Simulation summary

transition-state theory on optB88-vdW//r²SCAN+rVV10 gives the reaction OH* + HCOOH → O2CH* + H2O on amorphous SiO₂ with 4.1 OH/nm² (surface cell area 1.45 nm², p = 10 Pa) (remark: not checked against measurements; one patch of a glass that a learned potential made; other bonds change too; the slab has a lower form; with estimated vibrations) a −kB d ln k_des/d(1/T) of the gaseous product at 250 °C of 0.48 eV and a log10 of the rate coefficient for desorption of the gaseous product in s⁻¹ at 250 °C of 11.1.
transition-state theory on optB88-vdW//r²SCAN+rVV10 predicts that the reaction N-H* + HfCl4 → N-HfCl3* + HCl on AlN(0001), with NH2 on three in four of the top Al atoms and NH3 on the rest (1.00 nm² cell, gas at 10 Pa) (remark: not checked against measurements; the polar slab has an unscreened field) has a −kB d ln k_des/d(1/T) of the gaseous product at 250 °C of 0.40 eV and a log10 of the rate coefficient for desorption of the gaseous product in s⁻¹ at 250 °C of 11.0.